WF6 adsorbed on Si-terminated tetragonal WSi2(112) precovered with 4.8 I per nm², 1.24 nm² cell by rev-vdW-DF2 => maximum W-F bond length within the adsorbate 1.86 Å